According to RPA@r²SCAN, Hf5ZrS3 [R3, no. 146] has a formation energy referenced to the P-3m1 phases of Zr2S and Hf2S of -0.787 meV/atom.